DFT results

Calculations on the initial uptake of MoCl5 after the inhibitor pyridine (100 Pa; a full layer wherever it stays) on bare Mo(110) surface relative to amorphous HfO2 with 6.7 OH nm⁻² (precursor at 10 Pa) with transition-state theory on r²SCAN+rVV10 (no better than guessing on published processes) (remark: this method missed its lab check on sticking probabilities; first steps on ideal surfaces, not a film's selectivity; one patch of a glass that a learned potential made; the limits are for a further step that takes 1 s or no time; this approach missed its lab check on selectivity; uptake on HfO2 may be too high; uptake on Mo(110) may be too high) yield a lower estimate of log10 of the relative uptake rate, Mo(110) vs. HfO2, at T = 550 °C of -4.7 and a log10(uptake rate on Mo(110) / uptake rate on HfO2) at 550 °C, upper limit of 0.0.